Compound  Symmetry  System  Method  Remark  E_surf [J/m²]
orthorhombic Al2InPAs2(100) surface  #44  t_film = 8.2 Å  AM05  doubtful: it includes the strain energy of another functional's geometry  0.66